First-principles data

Calculations on SmMg2H7 [P41212] with HSE06+D3 yield an average volume per atom of 8.5 Å³ per atom.
With r2SCAN, we obtain for Sc6Sb5S [C2/m] an average volume per atom of 24.1 Å³ per atom.
With r2SCAN, we obtain for K2SrCdP2 [Pmc21] an average volume per atom of 27.0 Å³ per atom.
With r2SCAN, we obtain for benitoite-type BaSi4O9 a formation energy per atom of -3.10 eV per atom.